With r2SCAN+rVV10, we obtain for I4S9V4 (space group P4/nmm) a maximum local magnetic moment of 1.26 Bohr magnetons, a net magnetization of 0.00 T and an E(lowest non-FM order) − E(FM) of -37 meV per magnetic atom.

Calculations on U3Tc2Si5B4 (space group P4/mmm) with the learned potential PET-OMATPES, at its own relaxed structure and not DFT's yield a mean atomic volume of the MLFF-optimized structure of 13.94 Å³ per atom, a MLIP formation energy (MLIP-relaxed structures) of -0.381 eV atom⁻¹ and a formation energy with respect to competing phases, with relaxations and energies from the same ML interatomic potential of 175 meV/atom.

Calculations on AlPt2Zn3 (space group Cmmm) with r2SCAN meta-GGA yield a mean atomic volume of 17.4 Å³ per atom.

Calculations on Cl6LuY (space group R3) with G0W0 with the Bethe-Salpeter equation (from r2SCAN) (remark: estimated for the indirect exciton, with the direct one at 6.48 eV) yield a theoretical G0W0+BSE optical gap of 6.24 eV.

With r2SCAN+rVV10, we obtain for normal spinel Cl4Li2Zn an E_form of -1.83 eV atom⁻¹.

Calculations on TiNb2InB4 (space group P-6m2) with DFT (PBE) yield a theoretical density of 6.95 g/cc, an energy relative to competing phases of 63 meV/atom, an E_coh of 6.56 eV atom⁻¹ and a D(E_F) of 0.28 per eV per atom.

Calculations on CoO4Te (space group I4_1md) with HSE06 hybrid DFT yield an E_form of -1.12 eV atom⁻¹.

Calculations on rhodarsenide (AsRh2) (compare: structure) with RPBE yield a RPBE equilibrium volume of 14.93 Å³ per atom and an E_form (GGA-RPBE) of -0.338 eV atom⁻¹.

With r2SCAN+rVV10, under hydrostatic pressure, we obtain for BrMoS (space group F-43m) a bulk modulus B under hydrostatic conditions of 64 GPa.

With r2SCAN+rVV10, we obtain for Au2ClCs3 (space group Cmcm) an E_form of -0.95 eV atom⁻¹.

Experimentally, RbCoO2 (orthorhombic, Pbca) has a density of 4.46 g/cm³ (powder, directly measured, not X-ray density). Calculations on RbCoO2 (space group C2) with r2SCAN+U yield a theoretical density of 4.46 g/cc and an energy relative to competing phases of 8 meV/atom.

Calculations on Fe2RhIr (space group Fm-3m) with r2SCAN meta-GGA yield a mean atomic volume of 13.3 Å³ per atom.